At the LDA (VWN) level, orthorhombic AgCa2S4Sb (space group No. 74) (Imma site ordering, fraction of unlike pairs = 62%) shows a N(E) within ~0.4 eV of EF of 0.317 states/eV per atom.
At the SevenNet-0 (machine-learned potential) level, hexagonal BSn3Ti5 (space group No. 193) (remark: without LO-TO splitting) shows a highest Γ-point phonon frequency of 429 cm^-1.
According to r2SCAN, tetragonal gadolinium gold silicide (GdAu6Si2) (space group No. 123) (remark: doubtful) has a N(E) within ~0.2 eV of EF of 0.307 states/eV per atom.
According to LAK, tetragonal strontium gold copper germanide (SrAuCuGe2) (space group No. 119) has a N(E) within ~0.2 eV of EF of 0.299 states/eV per atom.
According to r2SCAN, tetragonal GeORb (space group No. 139) has a ρ_calc of 3.631 g/cc, a mean nearest-neighbour (NN) spacing of 2.142 angstrom, an a of 4.064 angstrom, a c-axis lattice parameter of 19.29 angstrom and a mean bond length between the Ge site and its 2 nearest neighbours of 2.289 angstrom.
According to WC, cubic rubidium scandium fluoride (Rb3ScF6) (space group No. 225) has a ΔHf of -3.44 eV atom⁻¹.
At the HSE06 level, rhombohedral intermetallic Ca2PtNi3 (space group No. 166) shows a ΔHf of -0.36 eV atom⁻¹.
According to PBEsol, cubic antiperovskite Ba3OSn (-3% uniaxial deformation along [001]) has a strain-induced change in total energy of 6.516 meV per atom and a uniaxial stress (tension positive) of -2.232 GPa.
According to OFR2, tetragonal hafnium silver silicide (HfAgSi2) (space group No. 129) has a V/N of 16.4 A^3/atom.
According to r2SCAN, monoclinic CuGaHg2SSe3 (space group No. 8) has a ΔHf of -0.40 eV atom⁻¹.
According to rVV10, trigonal hafnium tantalum zirconium sulfide (Hf2TaZrS8) (space group No. 156) has a bulk modulus B of 41 GPa.
According to LDA, hexagonal ordered Ta0.5Nb0.5C (space group No. 187) has a ΔHf of -0.58 eV atom⁻¹.
According to r2SCAN, ZnIn2GeO6 (space group R3) has a V/N of 11.2 A^3/atom.
According to HSE12, tetragonal platinum aluminum silicide (Pt12AlSi3) (space group No. 123) has a calculated band gap of 0.00 eV.
According to PET-OMAD-S (machine-learned potential), Pt2Ga5 (space group R-3m) has a ΔHf of -0.46 eV atom⁻¹.
At the vdW-DF3-opt1 level, B20 AlPt (+0.5% uniaxial deformation along [110]) shows a N(E) within ~0.2 eV of EF of 0.214 states/eV per atom.